Computed values

Crystal, System, Method, Remark, Result
clean AlAs(001)-c(4×4)β, "reaction H2(g) → H* + H* (dissociative adsorption) at the two atoms of one dimer (bare As and bare As), the dimer is the middle one of its block, 1.28 nm² cell", transition-state theory on HSE06-D3(BJ)//r²SCAN+rVV10, r2SCAN+rVV10 missed its lab check on barriers, "decadic logarithm of the rate per available site in 1/s, from the gas phase over the barrier, at 1 Torr and 400 °C -11.4; decadic logarithm of the rate per available site in 1/s, from the gas phase over the barrier, at 1 Torr and 550 °C -8.6; decadic logarithm of the rate per available site in 1/s, from the gas phase over the barrier, at 1 Torr and 700 °C -6.6"
gaseous Zn(NEt2)2, name: bis(diethylamido)zinc, G0W0@ωB97X-D3(BJ)//ωB97X-D3(BJ), not checked against measurements, "binding energy of occupied level 8, counted from the highest, with levels of like energy grouped 13.5 eV; binding energy of occupied level 9, counted from the highest, with levels of like energy grouped 13.8 eV; binding energy of occupied level 10, counted from the highest, with levels of like energy grouped 14.4 eV; binding energy of occupied level 11, counted from the highest, with levels of like energy grouped 14.5 eV; binding energy of occupied level 12, counted from the highest, with levels of like energy grouped 15.1 eV; binding energy of occupied level 13, counted from the highest, with levels of like energy grouped 15.1 eV"